| crystal | space group | theory | calculated E_g [eV] | experimental value |
|---|---|---|---|---|
| beta-LiAl | Fd3̄m | r²SCAN | 0.0 | band gap = 0 eV (NaTl type, metallic, no gap) |